Calculated properties

1. AlMg2SbN4(110) surface [No. 82]: r²SCAN ionization energy 3.87 eV
2. Al18Fe8Si5 [No. 148]: r2SCAN, harmonic lowest optical phonon at Γ (negative if imaginary) by r2SCAN 50 cm⁻¹, highest phonon at Γ without the LO shift by r2SCAN 534 cm⁻¹, lowest phonon among the waves that double the cell (negative if imaginary) by r2SCAN 49 cm⁻¹, most imaginary phonon (negative, or 0 if there is none) by r2SCAN 0 cm⁻¹, top of the phonon spectrum by r2SCAN 539 cm⁻¹, mean phonon frequency by r2SCAN 276 cm⁻¹
3. TaTiHf2Pb2BaKS12 [No. 2]: r²SCAN formation energy -1.48 eV per atom
4. cobalt monogermanide (CoGe) [No. 189]: r²SCAN shear modulus 100 GPa, Young's modulus 252 GPa
5. LuCu3In2O6 [C2/m], temperature: 300, grain: 50: Boltzmann equation in the hybrid HSE06 mean lattice thermal conductivity at 300 K by the Boltzmann equation in HSE06 22.04 W/(m K), lattice thermal conductivity in its worst direction at 300 K by the Boltzmann equation in HSE06 16.66 W/(m K), ratio of the best direction's lattice thermal conductivity to the worst's at 300 K by the Boltzmann equation in HSE06 1.89, mean width of the phonons, as a share of their frequency, at 300 K by the Boltzmann equation in HSE06 1.30 %, share of the lattice thermal conductivity that is tunnelling between modes at 300 K by the Boltzmann equation in HSE06 1.00 %, mean lattice thermal conductivity in HSE06 at 300 K in grains of 50 nm 6.3 W/(m K)
6. HgCu2SiTe3Se [No. 8]: r2SCAN+rVV10 volume 26.2 Å³ per atom
7. CsVS2 [I-42d]: r²SCAN density 3.46 g/cm³, energy above competing phases 117 meV/atom, cohesive energy 4.10 eV/atom, states at Fermi level 0.12 per eV per atom
8. GaAuTeS [No. 33]: r²SCAN density 6.85 g/cm³, energy above competing phases 119 meV/atom, cohesive energy 3.22 eV/atom
9. Ca2Nb2O7 [P21]: r²SCAN static dielectric constant 35.9; vs observed: static permittivity 45 (monoclinic, constant strain, 33 component)
10. ordered W0.75Mo0.25Te2 [No. 194]: HSE calculated band gap 1.24 eV
11. silicon monoselenide (SiSe) [No. 36]: r2SCAN+D4 density 3.61 g/cm³
12. ordered BeTe0.25Se0.75 [No. 215]: r²SCAN formation energy -0.79 eV per atom